Calculated properties

Q: What does hybrid DFT (HSE06) give for CTi<sub>2</sub> (P-3m1, No. 164) (at the lattice parameters of CV<sub>2</sub>)?
A: The computed energy gap is 0.0 eV.